Calculations on an In atom (neighbours O at 2.09, 2.12, 2.14, 2.25, 2.31 and 2.40 Å; nearest metal Zn at 2.99 Å; 2.75 Å from the defect) at interstitial H (charge 0; as H on metal; nearest metals Zn at 1.7 Å, Zn at 1.9 Å, In at 2.7 Å, Ga at 2.9 Å and Ga at 3.1 Å) in amorphous InGaZnO₄ quenched at 270 K/ps with LAK on r2SCAN geometries (remark: a learned potential made the glass; the structure isn't a minimum in HSE06; the isotropic part lacks core polarization; this form is never the stable one in HSE06) yield a ¹¹⁵In isotropic hyperfine coupling constant of -65.7 MHz, a smallest-magnitude principal value of the ¹¹⁵In hyperfine tensor of -64.1 MHz, a principal value of A(¹¹⁵In) with the second-largest magnitude of -66.4 MHz and a principal ¹¹⁵In hyperfine coupling constant of greatest magnitude of -66.6 MHz.